First-principles data

At the r2SCAN meta-GGA level, a random alloy of Ta2B0.25Co0.75 (space group I4/mcm) shows a formation energy from the elements of -0.24 eV atom⁻¹.
According to r2SCAN with HSE06 band edges, Co incorporated on the Cu sublattice (Co_Cu) in BaCu2GeS4 (space group P3_121) (remark: further charges may be stable) has a number of unpaired electrons in the +1 charge state of 3, a number of unpaired electrons in the 0 charge state of 2 and a number of unpaired electrons in the -1 charge state of 1.
According to r2SCAN meta-GGA, the (100) facet of Na4P4O8N4H4·2H2O (space group C2/c) (top layer a half-occupied layer of Na2H2, then O) has an E_surf of 0.40 J m⁻².
At the r2SCAN with HSE06 band edges level, a Li-site vacancy (V_Li) in lithiowodginite (LiTa3O8) (at the chemical potential limit most favorable to the defect) (remark: further charges may be stable) shows a ΔEf(q = -1) with the Fermi energy at the VBM of 3.33 eV.
At the r2SCAN meta-GGA level, the (010) facet of olivine-type LiScSiO4 (top layer a half-occupied layer of Li, then O) shows an E_surf of 1.12 J m⁻².
At the r2SCAN+U level, the (100) facet of MgV3O7 (space group Pnma) (top layer Mg, then 2 O, O and 2 V, from the bulk band edges) shows an EA of 2.27 eV.
According to r2SCAN+U on a learned potential's paths, Ba diffusion via vacancies in Ba2V3O9 (space group P2_1) (ion charge: 2, path: the easiest) has a migration barrier of 1.28 eV.
According to r2SCAN meta-GGA, a neutral Ba-site vacancy (V_Ba) in BaFe2As2 (space group I4/mmm) (Ba-rich conditions) has a formation enthalpy of 3.28 eV.
According to r2SCAN with HSE06 band edges, an O-site vacancy (V_O) in Cu2MoO4 (space group Fddd) has a zero-phonon line for hole capture in charge state -1 of 1.86 eV, a lattice reorganization energy λ (h⁺ capture, initial q = -1) of 0.42 eV, an avg. phonon energy (h⁺ capture at q = -1) of 51 meV, a ΔEb (classical, nonradiative hole capture, q = -1) of 1.24 eV, a photoluminescence peak energy for radiative recombination of a valence-band hole with the defect in charge state -1 of 1.44 eV and an emission FWHM at room temperature for hole capture in charge state -1 of 0.40 eV.
According to r2SCAN meta-GGA, Hf5C4N (space group Immm) has a dNN(Hf–C) of 2.27 Å and a dNN(Hf–N) of 2.31 Å.
According to r2SCAN with HSE06 band edges, Si incorporated on the B sublattice (Si_B) in beta-KBH4 has a (+1/0) thermodynamic transition level above the valence band edge of 5.13 eV, a donor ionization energy (+1/0) of 2.27 eV, an acceptor ionization energy (0/-1) of 5.53 eV and a (0/-1) thermodynamic transition level below the conduction band edge of 1.87 eV.
At the DD-RSH-CAM level, N incorporated on the S sublattice (N_S) in stannite Ag2CdSnS4 shows an acceptor ionization energy (0/-1) of 1.02 eV and a (0/-1) thermodynamic transition level below the conduction band edge of 0.71 eV.
According to r2SCAN+rVV10, HfTeS (space group Aem2) has a formation energy from the elements of -1.36 eV atom⁻¹.
According to r2SCAN meta-GGA, the (001) facet of Sr3Ag4In4 (space group Immm) (top layer a half-occupied layer of SrAg2, then Sr) has a work function φ of 3.13 eV.
According to HSE06 hybrid DFT, the Zn–Ca complex (Zn_Al–Ca_Al) in alpha-Al2O3 (remark: shallow levels aren't counted) has a q_min (most negative stable charge) of -2 e.
At the r2SCAN with HSE06 band edges level, Ho on Sr's site in Sr3WO6 (space group P21/c) (site 2a at 0 0 0, in the growth that favours it most) (remark: further charges may be stable) shows a formation energy (EF = Eg/2) of -1.12 eV.